Simulation summary

We ran DD-RSH-CAM on MgV<sub>2</sub>O<sub>2</sub>F<sub>8</sub> (C2/m) and found that its computed VBM–CBM gap is 9.42 eV.
We ran GGA-PBEsol on Cr<sub>7</sub>Sn (Pm-3) (using the Cr<sub>7</sub>Ge cell parameters) and found that its N(E) within ~0.2 eV of E<sub>F</sub> is 0.813 states/eV per atom.
We ran SevenNet-0 (machine-learned potential) on La<sub>2</sub>Cu<sub>4</sub>GeSb<sub>3</sub> (P-4m2) (remark: without LO-TO splitting) and found that its highest phonon wavenumber at q = 0 (without LO–TO splitting) is 197 cm-1.
When NiRu2Cu5 (Pmmm) is calculated with LDA, the N(E) within ~0.2 eV of E<sub>F</sub> is 0.906 states/eV per atom.
We ran r²SCAN on CsNa<sub>2</sub>AsO<sub>4</sub> (I-42m) and found that its computed lowest direct bandgap is 4.092 eV.
Experimentally, MoS2 (molybdenite, C7, P63/mmc) has a formation enthalpy of -276.1 kJ/mol (298.15 K). When MoS<sub>2</sub> (P6<sub>3</sub>mc) is calculated with RPA@r²SCAN, the E<sub>f</sub> is -0.74 eV per atom.
When Ti<sub>3</sub>HfSSe<sub>7</sub> (Cm) is calculated with rVV10, the volume per atom is 23.0 Å³ per atom.
We ran GGA-PBEsol on ZnMgSe<sub>2</sub> (Pmc2<sub>1</sub>) and found that its polycrystalline shear wave velocity is 2.135 km s⁻¹ and its Debye temperature (elastic) is 246.7 K.
When Rb5CuBiSb (R3m) is calculated with vdW-DF-cx (remark: doubtful: it includes the strain energy of another functional's geometry), the E<sub>f</sub> is -0.39 eV per atom.
We ran HSEsol on La<sub>4</sub>RuZn<sub>3</sub> (Pmm2) and found that its computed VBM–CBM gap is 0.00 eV.
When tetragonal MnRh<sub>2</sub>Sb is calculated with HSE06, the total magnetic moment per atom is 1.18 Bohr magnetons per atom.
We ran WC on L12 PdCu3 (Pm-3m) (+1.5% uniaxial strain along [110], other dimensions held) (remark: doubtful: the k-mesh, or the interpolation on it, may be too coarse) and found that its N(E) within ~0.2 eV of E<sub>F</sub> is 0.370 states/eV per atom and its average electron speed at the Fermi level is 7.003 10⁵ m/s.
We ran MACE-MPA-0 (machine-learned potential) on InSnPS<sub>6</sub> (R3) and found that its E<sub>f</sub> is -0.16 eV per atom.
Measurements on LiNbO3 (R3c) find a formation enthalpy of -1338 kJ/mol. When ilmenite-type LiNbO<sub>3</sub> (R-3) is calculated with LDA (remark: doubtful: it includes the strain energy of another functional's geometry), the E<sub>f</sub> is -2.87 eV per atom.
We ran PET-OMAD-S (machine-learned potential) on BaPdSiGe₂ (I4mm) (+2.25% (001) biaxial strain) and found that its volume per atom is 21.0 Å³ per atom.
When LiBaCoH<sub>6</sub> (F-43m) is calculated with GGA-PBEsol, the E<sub>f</sub> is -0.41 eV per atom.